Simulation summary

| Crystal | Space group | System | Theory | Remark | Electron affinity (EA) [eV] | experiment |
|---|---|---|---|---|---|---|
| trigonal CaTlSbCl₆(112̄0) | P312 | 3.5 Å thick film | DFT-PBEsol | - | 4.20 | - |
| tetragonal magnesium dicarbide (MgC₂) | P4₂/mnm | (110) surface plane, 13.9 Å thick film | r2SCAN+rVV10 | - | 4.00 | - |
| orthorhombic HgZn₃STe₃(010) | Amm2 | 12.7 Å thick film | r2SCAN+rVV10 | - | 4.86 | - |
| MgSnAt4 | C2/m | sheet, 2 layers | DFT (LDA) | - | 3.79 | - |
| BaCuBSe3 | C2/m | (100) surface, 10.3 Å film | DFT-HSE06 | doubtful: the cells may differ in a second way, such as a distortion that only some of them made, so their differences needn't come from the stated change | 2.54 | - |
| tetragonal Mg₅S₄Se(100) | I4/mmm | 7.4 Å thick film | DFT-HSE06 | - | 3.13 | - |
| double perovskite Sc₂MnNiO₆(010) | - | 5.3 Å thick film | r2SCAN+rVV10 | not the ground state | 4.30 | - |
| brookite titanium(IV) oxide(010) | - | 4.6 Å thick film | BLYP | - | 4.45 | TiO2 (rutile, P42/mnm): electron affinity 4 eV (single crystal, derived from Au barrier height, assuming effective mass 9 m0, Au Schottky barrier) |
| monoclinic TiGeO₄(100) | C2/m | 9.3 Å thick film | HSE12s | - | 3.56 | - |
| ZrTeS4 | P2/m | sheet, 3 layers | HISS+SOC | - | 4.73 | - |
| monoclinic Rb₂In₂As₂O(010) | C2/m | 8.6 Å thick film | DFT-r2SCAN | - | 3.04 | - |
| monoclinic RbCaBrI₂(010) | P2₁/m | 9.2 Å thick film | DFT-r2SCAN | - | 1.84 | - |
| LaAgSeTe | R-3m | (11-20) surface, 11.8 Å film | HISS | - | 2.68 | - |
| At2Br | - | I substituting for Br in a sheet, 1 in 12 | MS1 | doubtful | 4.73 | - |
| germanium(II) selenide (GeSe) | - | aluminum replacing germanium (Al(Ge)) in a sheet, 6.25% Al doping | DFT-HSE06 | doubtful | 3.32 | - |
| trigonal NaLiBe₂As₂(112̄0) | P3̄m1 | 9.5 Å thick film | DFT (LDA) | - | 3.48 | - |
| B₄CO₄ | - | (110) slab, thickness ≈ 12 Å, indices referred to the ordered cell, S substituted for the outermost O | BLYP | - | 3.72 | - |
| Rb2Au2SeTe | Amm2 | (010) surface, 10.5 Å film | DFT-HSE06 | doubtful: the cells may differ in a second way, such as a distortion that only some of them made, so their differences needn't come from the stated change | 2.23 | - |
| LaBS3 | P21/m | (100) surface, 10.0 Å film | DFT (LDA) | - | 4.21 | - |
| TaIrO4 | C2/m | (100) surface, 11.9 Å film | DFT-PBEsol | - | 5.59 | - |
| tetragonal Tl₂HgGeTe₄(100) | I4̄2m | 4.2 Å thick film | N12 | - | 4.09 | - |
| Hf3S4SeTe | Cm | sheet, 2 layers | r2SCAN+D3(BJ)-ATM | - | 4.95 | - |
| monoclinic Zn₅S₂SeTe₂(010) | Cm | 6.0 Å thick film | DFT (LDA) | - | 3.66 | - |
| IrPTe | Pca21 | (010) surface, 12.1 Å film | DFT-PBEsol | - | 4.46 | - |